Within r²SCAN+rVV10, the reaction MoOCl4 → MoOCl3* + Cl* on pristine (110) surface of NiAl (A = 0.92 nm² per cell) is found to have a d<sub>TS</sub>(Mo–Cl) of the bond cleaved in the reaction of 3.09 Å and a lower limit of the transition-state imaginary frequency of 53 1/cm.